Simulation summary

Formula	Symmetry	Method	Formation energy per atom [eV per atom]
IrAg2TlBr8	P2/m	r²SCAN+rVV10	-0.47